We ran DFT (PBEsol) on Ti$_2$NbB$_2$ [#127] and found that its elastic stiffness constant C$_{33}$ is 323.4 GPa, its elastic stiffness constant C$_{44}$ is 123.9 GPa, its Poisson's ratio (Hill) is 0.244, its longitudinal acoustic velocity (polycrystalline average) is 7.906 km s⁻¹, its speed of sound (shear waves, polycrystal) is 4.599 km s⁻¹ and its θ$_D$ from the mean sound velocity is 668.2 K.
We ran rVV10 on Ti$_3$S$_5$Te [#157] and found that its elastic stiffness constant C$_{33}$ is 37.74 GPa, its elastic stiffness constant C$_{44}$ is 10.56 GPa and its Poisson's ratio (Hill) is 0.236.
When Ta$_2$CoAl$_3$ [#166] is calculated with DFT (PBEsol), the elastic stiffness constant C$_{33}$ is 352.6 GPa, the elastic stiffness constant C$_{44}$ is 122.8 GPa, the Drude plasma energy ħω_p averaged over directions is 3.565 eV, the ω$_p$ (basal plane) is 3.510 eV, the direction-averaged resistivity scaling figure of merit (ρ$_{0λ}$) is 12.80 10⁻¹⁶ Ω m² and the ρ$_{0λ}$ within the basal plane is 13.38 10⁻¹⁶ Ω m².
We ran DFT-LDA on Y2Ni2GeSi [P-6m2] and found that its elastic stiffness constant C$_{33}$ is 96.08 GPa, its elastic stiffness constant C$_{44}$ is 67.36 GPa, its Poisson's ratio (Hill) is 0.327, its longitudinal acoustic velocity (polycrystalline average) is 5.125 km s⁻¹, its speed of sound (shear waves, polycrystal) is 2.599 km s⁻¹ and its θ$_D$ from the mean sound velocity is 338.1 K.
We ran DFT (PBEsol) on ScPd$_4$ZnGa$_2$ [#123] and found that its elastic stiffness constant C$_{33}$ is 170.4 GPa, its elastic stiffness constant C$_{44}$ is 67.77 GPa, its Poisson's ratio (Hill) is 0.390, its longitudinal acoustic velocity (polycrystalline average) is 4.639 km s⁻¹, its speed of sound (shear waves, polycrystal) is 1.967 km s⁻¹ and its θ$_D$ from the mean sound velocity is 269.7 K.
We ran DFT (PBEsol) on Zr$_2$VC$_3$ [#164] and found that its elastic stiffness constant C$_{33}$ is 482.5 GPa, its elastic stiffness constant C$_{44}$ is 195.1 GPa, its Drude plasma energy ħω_p averaged over directions is 3.705 eV, its ω$_p$ (basal plane) is 3.474 eV, its c-axis Drude plasma frequency is 4.130 eV and its direction-averaged resistivity scaling figure of merit (ρ$_{0λ}$) is 13.73 10⁻¹⁶ Ω m².
When BaMgAg$_2$Si [#119] is calculated with DFT (PBEsol), the elastic stiffness constant C$_{33}$ is 70.16 GPa, the elastic stiffness constant C$_{44}$ is 25.76 GPa, the Drude plasma energy ħω_p averaged over directions is 3.534 eV, the ω$_p$ (basal plane) is 3.694 eV, the c-axis Drude plasma frequency is 3.191 eV and the direction-averaged resistivity scaling figure of merit (ρ$_{0λ}$) is 23.18 10⁻¹⁶ Ω m².
We ran DFT (PBEsol) on Lu$_3$SeS$_2$ [#164] and found that its elastic stiffness constant C$_{33}$ is 132.8 GPa, its elastic stiffness constant C$_{44}$ is 84.04 GPa, its Drude plasma energy ħω_p averaged over directions is 5.568 eV, its ω$_p$ (basal plane) is 5.706 eV, its c-axis Drude plasma frequency is 5.282 eV and its direction-averaged resistivity scaling figure of merit (ρ$_{0λ}$) is 12.49 10⁻¹⁶ Ω m².
We ran DFT (PBEsol) on NiGaSb [R-3m] and found that its elastic stiffness constant C$_{33}$ is 128.2 GPa, its elastic stiffness constant C$_{44}$ is 34.38 GPa, its Drude plasma energy ħω_p averaged over directions is 5.873 eV, its ω$_p$ (basal plane) is 5.769 eV, its c-axis Drude plasma frequency is 6.076 eV and its direction-averaged resistivity scaling figure of merit (ρ$_{0λ}$) is 11.16 10⁻¹⁶ Ω m².
When La$_2$Co$_4$ZnGe$_3$ [#115] is calculated with DFT (PBEsol), the elastic stiffness constant C$_{33}$ is 159.0 GPa, the elastic stiffness constant C$_{44}$ is 60.46 GPa, the Poisson's ratio (Hill) is 0.367, the longitudinal acoustic velocity (polycrystalline average) is 4.719 km s⁻¹, the speed of sound (shear waves, polycrystal) is 2.161 km s⁻¹ and the θ$_D$ from the mean sound velocity is 286.2 K.
When YCuGe [#186] is calculated with HSE06 hybrid DFT, the elastic stiffness constant C$_{33}$ is 79.78 GPa, the elastic stiffness constant C$_{44}$ is 71.34 GPa, the Poisson's ratio (Hill) is 0.232, the longitudinal acoustic velocity (polycrystalline average) is 4.941 km s⁻¹, the speed of sound (shear waves, polycrystal) is 2.920 km s⁻¹ and the θ$_D$ from the mean sound velocity is 360.4 K.
We ran DFT (PBEsol) on Ba$_2$AsCl [#166] and found that its elastic stiffness constant C$_{33}$ is 32.86 GPa, its elastic stiffness constant C$_{44}$ is 18.80 GPa, its Poisson's ratio (Hill) is 0.260, its longitudinal acoustic velocity (polycrystalline average) is 3.312 km s⁻¹, its speed of sound (shear waves, polycrystal) is 1.887 km s⁻¹ and its θ$_D$ from the mean sound velocity is 190.8 K.
When MgMo$_2$Si$_2$ [#127] is calculated with DFT (PBEsol), the elastic stiffness constant C$_{33}$ is 348.3 GPa, the elastic stiffness constant C$_{44}$ is 124.6 GPa, the Poisson's ratio (Hill) is 0.242, the longitudinal acoustic velocity (polycrystalline average) is 7.305 km s⁻¹, the speed of sound (shear waves, polycrystal) is 4.262 km s⁻¹ and the θ$_D$ from the mean sound velocity is 578.8 K.
When SrPdZnAl2 [I4mm] is calculated with HSEsol, the elastic stiffness constant C$_{33}$ is 105.4 GPa, the elastic stiffness constant C$_{44}$ is 39.42 GPa, the Poisson's ratio (Hill) is 0.299, the longitudinal acoustic velocity (polycrystalline average) is 4.659 km s⁻¹, the speed of sound (shear waves, polycrystal) is 2.494 km s⁻¹ and the θ$_D$ from the mean sound velocity is 304.8 K.
We ran HSE06 hybrid DFT on CaPtAu$_2$ [#123] and found that its elastic stiffness constant C$_{33}$ is 150.7 GPa, its elastic stiffness constant C$_{44}$ is 55.69 GPa, its Poisson's ratio (Hill) is 0.347, its longitudinal acoustic velocity (polycrystalline average) is 3.376 km s⁻¹, its speed of sound (shear waves, polycrystal) is 1.633 km s⁻¹ and its θ$_D$ from the mean sound velocity is 207.2 K.
When ZnCN2 [R-3m] is calculated with DFT-LDA, the elastic stiffness constant C$_{33}$ is 466.9 GPa, the elastic stiffness constant C$_{44}$ is 6.46 GPa and the Poisson's ratio (Hill) is 0.395.
We ran DFT (PBEsol) on Ba$_3$PbZr$_2$O$_9$ [#164] and found that its elastic stiffness constant C$_{33}$ is 249.5 GPa, its elastic stiffness constant C$_{44}$ is 90.69 GPa, its Poisson's ratio (Hill) is 0.262, its longitudinal acoustic velocity (polycrystalline average) is 6.098 km s⁻¹, its speed of sound (shear waves, polycrystal) is 3.463 km s⁻¹ and its θ$_D$ from the mean sound velocity is 465.8 K.
We ran DFT (PBEsol) on In$_2$BPSb$_2$ [#119] and found that its elastic stiffness constant C$_{33}$ is 105.8 GPa, its elastic stiffness constant C$_{44}$ is 39.24 GPa, its Poisson's ratio (Hill) is 0.303, its empirical-model Hv is 4.340 GPa, its longitudinal acoustic velocity (polycrystalline average) is 4.266 km s⁻¹ and its speed of sound (shear waves, polycrystal) is 2.267 km s⁻¹.
When LaRu$_2$Zn$_2$C [#123] is calculated with DFT (PBEsol), the elastic stiffness constant C$_{33}$ is 240.4 GPa, the elastic stiffness constant C$_{44}$ is 75.76 GPa, the Poisson's ratio (Hill) is 0.259, the longitudinal acoustic velocity (polycrystalline average) is 5.777 km s⁻¹, the speed of sound (shear waves, polycrystal) is 3.296 km s⁻¹ and the θ$_D$ from the mean sound velocity is 438.0 K.
When In$_2$AlNAs$_2$ [#156] is calculated with DFT (PBEsol), the elastic stiffness constant C$_{33}$ is 145.0 GPa, the elastic stiffness constant C$_{44}$ is 26.94 GPa, the Poisson's ratio (Hill) is 0.321, the empirical-model Hv is 4.562 GPa, the longitudinal acoustic velocity (polycrystalline average) is 4.638 km s⁻¹ and the speed of sound (shear waves, polycrystal) is 2.381 km s⁻¹.
When MgHfCu$_2$Ga$_2$ [#164] is calculated with DFT (PBEsol), the elastic stiffness constant C$_{33}$ is 132.2 GPa, the elastic stiffness constant C$_{44}$ is 37.76 GPa, the Drude plasma energy ħω_p averaged over directions is 5.420 eV, the ω$_p$ (basal plane) is 5.245 eV, the c-axis Drude plasma frequency is 5.754 eV and the direction-averaged resistivity scaling figure of merit (ρ$_{0λ}$) is 13.39 10⁻¹⁶ Ω m².
When BaAuSn [P63/mmc] is calculated with DFT (PBEsol), the elastic stiffness constant C$_{33}$ is 44.06 GPa, the elastic stiffness constant C$_{44}$ is 16.33 GPa, the Poisson's ratio (Hill) is 0.346, the longitudinal acoustic velocity (polycrystalline average) is 2.894 km s⁻¹, the speed of sound (shear waves, polycrystal) is 1.404 km s⁻¹ and the θ$_D$ from the mean sound velocity is 149.9 K.
When Co$_2$ZnGe$_2$ [#164] is calculated with DFT (PBEsol), the elastic stiffness constant C$_{33}$ is 349.8 GPa, the elastic stiffness constant C$_{44}$ is 54.92 GPa, the Drude plasma energy ħω_p averaged over directions is 4.579 eV, the ω$_p$ (basal plane) is 5.029 eV, the c-axis Drude plasma frequency is 3.510 eV and the direction-averaged resistivity scaling figure of merit (ρ$_{0λ}$) is 10.20 10⁻¹⁶ Ω m².
We ran DFT (PBEsol) on ordered V$_2$Si$_{0.25}$Ge$_{0.75}$ [#89] and found that its elastic stiffness constant C$_{33}$ is 318.9 GPa, its elastic stiffness constant C$_{44}$ is 109.3 GPa, its Poisson's ratio (Hill) is 0.292, its longitudinal acoustic velocity (polycrystalline average) is 6.794 km s⁻¹, its speed of sound (shear waves, polycrystal) is 3.682 km s⁻¹ and its θ$_D$ from the mean sound velocity is 513.9 K.
We ran DFT (PBEsol) on Ta$_2$NbSb [#131] and found that its elastic stiffness constant C$_{33}$ is 354.9 GPa, its elastic stiffness constant C$_{44}$ is 73.03 GPa, its Poisson's ratio (Hill) is 0.300, its longitudinal acoustic velocity (polycrystalline average) is 4.895 km s⁻¹, its speed of sound (shear waves, polycrystal) is 2.618 km s⁻¹ and its θ$_D$ from the mean sound velocity is 332.4 K.
We ran rVV10 on ZrPt$_2$Se$_4$Te$_2$ [#164] and found that its elastic stiffness constant C$_{33}$ is 44.73 GPa, its elastic stiffness constant C$_{44}$ is 18.28 GPa and its Poisson's ratio (Hill) is 0.262.
We ran DFT (PBEsol) on ordered InP$_{0.6}$As$_{0.4}$ [#119] and found that its elastic stiffness constant C$_{33}$ is 87.69 GPa, its elastic stiffness constant C$_{44}$ is 39.24 GPa, its Poisson's ratio (Hill) is 0.293, its empirical-model Hv is 4.501 GPa, its longitudinal acoustic velocity (polycrystalline average) is 4.457 km s⁻¹ and its speed of sound (shear waves, polycrystal) is 2.413 km s⁻¹.
When YScAs$_2$ [#166] is calculated with r2SCAN meta-GGA, the elastic stiffness constant C$_{33}$ is 147.9 GPa, the elastic stiffness constant C$_{44}$ is 68.98 GPa, the Poisson's ratio (Hill) is 0.225, the longitudinal acoustic velocity (polycrystalline average) is 5.598 km s⁻¹, the speed of sound (shear waves, polycrystal) is 3.334 km s⁻¹ and the θ$_D$ from the mean sound velocity is 388.5 K.
When SrZn2GaSi [I4mm] is calculated with DFT (PBEsol), the elastic stiffness constant C$_{33}$ is 133.8 GPa, the elastic stiffness constant C$_{44}$ is 60.10 GPa, the Drude plasma energy ħω_p averaged over directions is 4.782 eV, the ω$_p$ (basal plane) is 5.263 eV, the c-axis Drude plasma frequency is 3.633 eV and the direction-averaged resistivity scaling figure of merit (ρ$_{0λ}$) is 19.02 10⁻¹⁶ Ω m².
When ordered Mo$_{0.375}$W$_{0.625}$ [#119] is calculated with DFT (PBEsol), the elastic stiffness constant C$_{33}$ is 537.3 GPa, the elastic stiffness constant C$_{44}$ is 136.2 GPa, the Poisson's ratio (Hill) is 0.293, the longitudinal acoustic velocity (polycrystalline average) is 5.599 km s⁻¹, the speed of sound (shear waves, polycrystal) is 3.027 km s⁻¹ and the θ$_D$ from the mean sound velocity is 402.9 K.
We ran DFT (PBEsol) on Nb4B2SnP [P-6m2] and found that its elastic stiffness constant C$_{33}$ is 316.9 GPa, its elastic stiffness constant C$_{44}$ is 156.0 GPa, its Poisson's ratio (Hill) is 0.249, its longitudinal acoustic velocity (polycrystalline average) is 6.703 km s⁻¹, its speed of sound (shear waves, polycrystal) is 3.875 km s⁻¹ and its θ$_D$ from the mean sound velocity is 519.7 K.
We ran DFT-LDA on Pb3Cd2S2Se3 [R3m] and found that its elastic stiffness constant C$_{33}$ is 94.15 GPa, its elastic stiffness constant C$_{44}$ is 36.14 GPa, its Poisson's ratio (Hill) is 0.315, its longitudinal acoustic velocity (polycrystalline average) is 3.670 km s⁻¹, its speed of sound (shear waves, polycrystal) is 1.909 km s⁻¹ and its θ$_D$ from the mean sound velocity is 220.7 K.